Simulation summary

[r2SCAN+rVV10] Fm-3m Ag(111) on I-42d ZnCN2(110): shortest distance across = 2.31 Å, interface dipole = -0.823 eV
[r2SCAN+rVV10] hexagonal TaB₂(0001) on orthorhombic ScAlN₂(010) [wurtzite (10-10)]: shortest distance across = 2.15 Å, interface dipole = 3.07 eV
[r2SCAN+rVV10] Fm-3m Ag(111) on Fm-3m K2PtCl6(111): shortest distance across = 2.65 Å, interface dipole = -0.644 eV
[r2SCAN+rVV10] pyrite-type CuS₂(100) on hexagonal InN(10-10): shortest distance across = 1.69 Å, interface dipole = 0.764 eV
[r2SCAN+rVV10] Fm-3m Au(100) on Pnma GaO2H(100): shortest distance across = 2.61 Å, interface dipole = 0.742 eV
[r2SCAN+rVV10] Fm-3m Al(100) on I-43d Bi4Si3O12(100): shortest distance across = 1.79 Å
[r2SCAN+rVV10] Im-3m Na(110) on Pnma Ba3GeO(010): shortest distance across = 2.38 Å, interface dipole = 1.26 eV
[r2SCAN+rVV10] Fm-3m Ir(111) on R-3m GeSb2Te4(0001): shortest distance across = 2.57 Å, interface dipole = 1.10 eV
[r2SCAN+rVV10] fcc Cu(110) on β-Zr₂N₂S(10-10): shortest distance across = 1.99 Å, interface dipole = 0.103 eV
[r2SCAN+rVV10] hexagonal Sr(0001) on cubic C(111): shortest distance across = 2.54 Å
[r2SCAN+rVV10] orthorhombic YGe(010) on orthorhombic Ba₅Sb₄(100): shortest distance across = 2.75 Å, interface dipole = 0.333 eV
[r2SCAN+rVV10] fcc Al(110) on monoclinic V₂Se₉(110): shortest distance across = 2.38 Å, interface dipole = -0.678 eV
[r2SCAN+rVV10] fcc Pb(111) on cubic MnO(100): shortest distance across = 2.96 Å, interface dipole = 0.448 eV
[r2SCAN+rVV10] fcc Pb(111) on rhombohedral ZnTiO₃(0001), fit 3: shortest distance across = 2.46 Å, interface dipole = -0.482 eV
[r2SCAN+rVV10] tetragonal Co₂B(101) on rhombohedral SrZrN₂(10-14): shortest distance across = 1.93 Å, interface dipole = 2.16 eV
[r2SCAN+rVV10] tetragonal TaMoN(001) on tetragonal ZrO₂(100), fit 2: shortest distance across = 2.11 Å, interface dipole = 0.284 eV